Simulation summary

1. triclinic V2OsRbO8 (space group No. 2): r²SCAN m_e* at 7° from b 0.63 m0, effective mass of electrons at an angle of 7° to the normal of the (100) plane 5.4 m0